C2/c CaGa4O7(100) on Fm-3m NiO(100)
functional: r²SCAN+rVV10 with HSE06 band edges
VBO (film relative to the substrate): -0.75 eV
CBO (film relative to the substrate): -0.89 eV

tetragonal TiAl(110) on a SiC(110) [F-43m] substrate
functional: r²SCAN+rVV10
remark: this method failed a lab check: work of separation
work of interfacial separation: 3.20 J/m2

cubic Ir(110) on a calcium ferrite-type SrIn2O4(001) substrate
functional: r²SCAN+rVV10
remark: this method failed a lab check: work of separation
work of interfacial separation: 2.10 J/m2

P4/mcc TaTe4(100) on P21/m MoTe2(001)
functional: r²SCAN+rVV10
work of interfacial separation: 0.36 J/m2
minimum interfacial distance: 3.50 Å
CPD: 0.17 eV

cubic MgS(100) with a hexagonal Ti(0001) overlayer
functional: r²SCAN+rVV10 with HSE06 band edges
remark: this method failed a lab check: a barrier's change between two metals on one substrate
electron Schottky barrier: 0.11 eV
hole Schottky barrier: 3.72 eV

P63/mmc Nb4AlC3(0001) on Fm-3m GeTe(111)
functional: r²SCAN+rVV10
minimum interfacial distance: 2.68 Å
interface dipole potential: 0.37 eV

crystalline Ti3ZrC4/Al2O3 gate stack, with 4.5 interfacial O atoms per nm²
functional: r²SCAN with HSE06 band edges
remark: a learned potential made the glass; doubtful
hole Schottky barrier: 4.523 eV

rhombohedral La2GeI2(0001) with a cubic TaIr3(110) overlayer
functional: r²SCAN+rVV10 with HSE06 band edges
remark: this method failed a lab check: a barrier's change between two metals on one substrate
electron Schottky barrier: -0.03 eV
hole Schottky barrier: 0.67 eV